First-principles data

compound & space group & system & method & remark & Fermi contact hyperfine parameter a of ¹¹⁵In [MHz] & anisotropic ¹¹⁵In hyperfine interaction constant b (A∥ = a + 2b) [MHz] \\
\hline
zinc-blende InP & F-43m, No. 216 & P-site vacancy complexed with a Mg atom occupying an In lattice site, charge +1, spin 1/2, about C3v symmetry, nucleus: In with 4 P at 2.55 to 2.59 Å, 4.03 Å from the atom with the most spin, mean of 3 alike & hybrid DFT (HSE06) & this charge is never the stable one; the isotropic part lacks core polarization & 30.1 & 2.83 \\
bixbyite In2O3 & Ia-3 & Al on In's site next to N on O's site, charge 0, spin 1/2, on the In site with 6 O at a mean 2.18 Å, about C1 symmetry, nucleus: In with 5 O at 2.14 to 2.29 Å and 1 N at 2.22 Å, 2.22 Å from the atom with the most spin & DD-PBE0 on HSE06 geometries & the isotropic part lacks core polarization & -176 & -3.41 \\
InGaZnO4 & P2/m, No. 10 & W atom occupying an In lattice site complexed with a Li atom occupying a Zn lattice site, Ga and Zn ordered in rows, charge +1, spin 1/2, on the In site with 6 O at a mean 2.19 Å, about C1 symmetry, nucleus: In with 6 O at 2.13 to 2.29 Å, 3.34 Å from the atom with the most spin & PBEsol on HSE06 geometries & sensitive to the k-mesh; the isotropic part lacks core polarization & 738 & 6.42 \\